compound, space group, method, states at the Fermi level [per eV per atom]
monoclinic Pd8ZnBi2, C2/m, r2SCAN, 0.42
tetragonal Zr5Rh4Zn, P4/mmm, r2SCAN, 0.78
monoclinic La6Co3Zn, P2_1/m, r2SCAN, 0.74
hexagonal Tl5Sn3Br12, P-62m, r2SCAN+rVV10, 0.38
FeIr3, Pm-3m, r2SCAN, 0.93
orthorhombic YScFe10, Pmmm, r2SCAN, 0.74
Sc2RuRh, P4/mmm, r2SCAN, 0.49
tetragonal TaNb4Si3, I4/mcm, r2SCAN, 0.43
hexagonal Fe2Ga, P-62m, r2SCAN, 0.34
BaInBi4, F-43m, r2SCAN+rVV10, 0.41
cubic titanium trialuminide, -, r2SCAN, 0.55
Ti2RhGa, Cmmm, r2SCAN, 0.63
hexagonal YCoP, P6_3/mmc, r2SCAN, 0.49
Sc2Co2Si, C2/c, r2SCAN, 0.46
NbCrB, Pnma, r2SCAN, 0.40
monoclinic Zr2TiTe6, C2/m, r2SCAN+rVV10, 0.29
RuRhSn4, I4/mcm, r2SCAN, 0.43
ScRh8, I4/mmm, r2SCAN, 1.26
tetragonal Ca3ScIn12, P4/mmm, r2SCAN, 0.41
tetragonal Sc2Ir4AlSi3, P-4m2, r2SCAN, 0.64
Hf2Co3Ir, R-3m, r2SCAN, 0.58
tetragonal Ti2MnFeIr2Al2, P-4m2, r2SCAN, 0.49
tetragonal RhPd2Pt, P4/mmm, r2SCAN, 1.10
monoclinic Y2Rh3Al9, C2/c, r2SCAN, 0.33